## La3MgIn2 (space group P-3m1)
r²SCAN results
resistivity times mean free path along worst axis: 39.8 ×10⁻¹⁶ Ω m²

## LuGeO₃Cl (space group C2/m, No. 12)
r²SCAN results
electron density of states mass: 0.50 m_e
effective density of conduction states at 300 K: 8.9e+18 per cm³
distance to the next conduction band: 0.78 eV
hole mass: 2.7 m_e
hole density of states mass: 4.6 m_e
effective density of valence states at 300 K: 2.5e+20 per cm³

## In₅Te (space group Cm, No. 8)
r²SCAN results
electrons per atom (filled shells, In 5s): 1.3
band centre from the Fermi level (filled shells, In 5s): -4.92 eV
electrons per atom (filled shells, In 5p): 1.7
band centre from the Fermi level (filled shells, In 5p): -3.31 eV
electrons per atom (filled shells, Te 5s): 1.7
band centre from the Fermi level (filled shells, Te 5s): -11.61 eV

## CoFe₇ (space group Im3̄m, No. 229)
r²SCAN results
density: 8.09 g/cm³